Crystal; Symmetry; Method; Remark; Ga2O3–Ti2O3 mixing energy (R-3c endmembers as reference) [meV atom⁻¹]
GaO3Ti; No. 161; rVV10; doubtful: it includes the strain energy of another functional's geometry; 109.6